Calculations on Zr4AuIn3 (P4/mmm) with GGA-PBEsol yield an elastic stiffness coefficient c33 of 157.7 GPa, an elastic stiffness coefficient c44 of 86.66 GPa, a Poisson's ratio (Hill) of 0.294, a v_L (polycrystal) of 4.469 km s⁻¹, an isotropic aggregate V_S of 2.413 km s⁻¹ and a θ_D from the mean sound velocity of 292.2 K. Calculations on Sc4AuCu2Ga (R-3m) with r²SCAN yield an elastic stiffness coefficient c33 of 180.7 GPa, an elastic stiffness coefficient c44 of 40.75 GPa, a Poisson's ratio (Hill) of 0.304, a v_L (polycrystal) of 4.896 km s⁻¹, an isotropic aggregate V_S of 2.597 km s⁻¹ and a θ_D from the mean sound velocity of 329.4 K. With r²SCAN, we obtain for MnWP2 (P6_3/mmc) (remark: doubtful) an elastic stiffness coefficient c33 of 299.8 GPa, an elastic stiffness coefficient c44 of 176.7 GPa, an orbital moment m_orb of the most strongly magnetic element of 0.074 μ_B, a Poisson's ratio (Hill) of 0.195, a v_L (polycrystal) of 5.910 km s⁻¹ and an isotropic aggregate V_S of 3.637 km s⁻¹. With HSE06, we obtain for Nb3WAl2C2 (P3m1) an elastic stiffness coefficient c33 of 318.9 GPa, an elastic stiffness coefficient c44 of 161.8 GPa, a Poisson's ratio (Hill) of 0.233, a v_L (polycrystal) of 6.819 km s⁻¹, an isotropic aggregate V_S of 4.021 km s⁻¹ and a θ_D from the mean sound velocity of 549.8 K. With GGA-PBEsol, we obtain for Pb4Mg2Se5Te (P-3m1) (on the lattice of Pb4Cd2Se5Te) an elastic stiffness coefficient c33 of 79.97 GPa, an elastic stiffness coefficient c44 of 38.67 GPa, a Poisson's ratio (Hill) of 0.267, a v_L (polycrystal) of 3.511 km s⁻¹, an isotropic aggregate V_S of 1.979 km s⁻¹ and a θ_D from the mean sound velocity of 218.4 K. With GGA-PBEsol, we obtain for LuF3 (P6_3/m) (on the lattice of NpF3) an elastic stiffness coefficient c33 of 41.32 GPa, an elastic stiffness coefficient c44 of 8.66 GPa, a Poisson's ratio (Hill) of 0.309, a v_L (polycrystal) of 2.867 km s⁻¹, an isotropic aggregate V_S of 1.507 km s⁻¹ and a θ_D from the mean sound velocity of 201.2 K. With HSE06, we obtain for Sr2MgSe3 (P-3m1) an elastic stiffness coefficient c33 of 88.90 GPa, an elastic stiffness coefficient c44 of 33.89 GPa, a Poisson's ratio (Hill) of 0.266, a v_L (polycrystal) of 4.418 km s⁻¹, an isotropic aggregate V_S of 2.496 km s⁻¹ and a θ_D from the mean sound velocity of 275.3 K. With r²SCAN, we obtain for Al3MoRu2 (P4/mmm) an elastic stiffness coefficient c33 of 296.1 GPa, an elastic stiffness coefficient c44 of 129.9 GPa, a Poisson's ratio (Hill) of 0.277, a v_L (polycrystal) of 6.785 km s⁻¹, an isotropic aggregate V_S of 3.768 km s⁻¹ and a θ_D from the mean sound velocity of 519.7 K. Calculations on Cu2CoAl4 (P4/mmm) with r²SCAN yield an elastic stiffness coefficient c33 of 215.8 GPa, an elastic stiffness coefficient c44 of 97.18 GPa, a Poisson's ratio (Hill) of 0.265, a v_L (polycrystal) of 6.758 km s⁻¹, an isotropic aggregate V_S of 3.823 km s⁻¹ and a θ_D from the mean sound velocity of 530.6 K. Calculations on Lu2AsO2 (I4/mmm) with r²SCAN yield an elastic stiffness coefficient c33 of 157.7 GPa, an elastic stiffness coefficient c44 of 9.45 GPa and a Poisson's ratio (Hill) of 0.348. Calculations on Ti2Ir3Ru3 (P-3m1) with GGA-PBEsol yield an elastic stiffness coefficient c33 of 452.3 GPa, an elastic stiffness coefficient c44 of 115.6 GPa, a Poisson's ratio (Hill) of 0.316, a v_L (polycrystal) of 5.566 km s⁻¹, an isotropic aggregate V_S of 2.885 km s⁻¹ and a θ_D from the mean sound velocity of 398.9 K. Calculations on RbRhS2 (R-3m) with WC yield an elastic stiffness coefficient c33 of 92.72 GPa, an elastic stiffness coefficient c44 of 38.63 GPa, a Poisson's ratio (Hill) of 0.275, a v_L (polycrystal) of 4.944 km s⁻¹, an isotropic aggregate V_S of 2.753 km s⁻¹ and a θ_D from the mean sound velocity of 333.0 K. With GGA-PBEsol, we obtain for CaPtN (P4_2/mmc) (on the lattice of BaPtN) an elastic stiffness coefficient c33 of 54.33 GPa, an elastic stiffness coefficient c44 of 7.65 GPa and a Poisson's ratio (Hill) of 0.311. With r²SCAN, we obtain for V5WRu4 (P4/mmm) an elastic stiffness coefficient c33 of 412.9 GPa, an elastic stiffness coefficient c44 of 107.3 GPa, a Poisson's ratio (Hill) of 0.324, a v_L (polycrystal) of 6.316 km s⁻¹, an isotropic aggregate V_S of 3.225 km s⁻¹ and a θ_D from the mean sound velocity of 451.3 K. With r²SCAN, we obtain for GdInS2 (R-3m) an elastic stiffness coefficient c33 of 82.74 GPa, an elastic stiffness coefficient c44 of 21.40 GPa, a maximum atom-resolved spin moment of 6.768 μ_B, a Poisson's ratio (Hill) of 0.270, a v_L (polycrystal) of 3.847 km s⁻¹ and an isotropic aggregate V_S of 2.160 km s⁻¹. With GGA-PBEsol, we obtain for BeMgO2 (I-42d) an elastic stiffness coefficient c33 of 157.3 GPa, an elastic stiffness coefficient c44 of 126.8 GPa, a Poisson's ratio (Hill) of 0.310, a v_L (polycrystal) of 9.143 km s⁻¹, an isotropic aggregate V_S of 4.795 km s⁻¹ and a θ_D from the mean sound velocity of 765.7 K. With optB88-vdW, we obtain for SiO2 (P-3m1) an elastic stiffness coefficient c33 of 60.28 GPa, an elastic stiffness coefficient c44 of 5.02 GPa and a Poisson's ratio (Hill) of 0.269. In the lab, SiO2 (amorphous) shows a Poisson's ratio of 0.17. With r²SCAN, we obtain for Mn2N (P63/mmc) an elastic stiffness coefficient c33 of 728.1 GPa, an elastic stiffness coefficient c44 of 175.4 GPa, a Poisson's ratio (Hill) of 0.255, a v_L (polycrystal) of 8.790 km s⁻¹, an isotropic aggregate V_S of 5.039 km s⁻¹ and a θ_D from the mean sound velocity of 813.9 K. With GGA-PBEsol, we obtain for Zr3VC3N (R3m) an elastic stiffness coefficient c33 of 476.1 GPa, an elastic stiffness coefficient c44 of 199.5 GPa, a Poisson's ratio (Hill) of 0.214, a v_L (polycrystal) of 8.605 km s⁻¹, an isotropic aggregate V_S of 5.193 km s⁻¹ and a θ_D from the mean sound velocity of 757.7 K. With GGA-PBEsol, we obtain for HfSiTe (P4/nmm) an elastic stiffness coefficient c33 of 36.97 GPa, an elastic stiffness coefficient c44 of 47.85 GPa, a Poisson's ratio (Hill) of 0.184, a v_L (polycrystal) of 3.670 km s⁻¹, an isotropic aggregate V_S of 2.283 km s⁻¹ and a θ_D from the mean sound velocity of 271.6 K. With r²SCAN, we obtain for Zr2GeC MAX phase an elastic stiffness coefficient c33 of 267.2 GPa, an elastic stiffness coefficient c44 of 101.7 GPa, a Poisson's ratio (Hill) of 0.249, a v_L (polycrystal) of 6.405 km s⁻¹, an isotropic aggregate V_S of 3.701 km s⁻¹ and a θ_D from the mean sound velocity of 479.9 K. Calculations on Sc4CSb2 (I4/mmm) with GGA-PBEsol yield an elastic stiffness coefficient c33 of 193.6 GPa, an elastic stiffness coefficient c44 of 22.60 GPa, a Poisson's ratio (Hill) of 0.280, a v_L (polycrystal) of 5.339 km s⁻¹, an isotropic aggregate V_S of 2.953 km s⁻¹ and a θ_D from the mean sound velocity of 359.2 K. With r²SCAN, we obtain for BaCuPS4 (I-4) an elastic stiffness coefficient c33 of 31.68 GPa, an elastic stiffness coefficient c44 of 7.52 GPa, a Poisson's ratio (Hill) of 0.373, a v_L (polycrystal) of 3.838 km s⁻¹, an isotropic aggregate V_S of 1.729 km s⁻¹ and a θ_D from the mean sound velocity of 195.5 K. With r2SCAN+rVV10, we obtain for HfS2 (R-3m) an elastic stiffness coefficient c33 of 35.65 GPa, an elastic stiffness coefficient c44 of 6.43 GPa and a Poisson's ratio (Hill) of 0.249.